{"formula": "scandium- and phosphorus-codoped HfO2, space group Pbcn (No. 60), cation-site fractions 6.25% Sc and 6.25% P", "case": "stress-free, Hf28Sc2P2O64 SQS supercell, one configuration", "xc": "r²SCAN+rVV10", "effective coordination number of O": 2.7, "mean bond length of O [Å]": 2.024}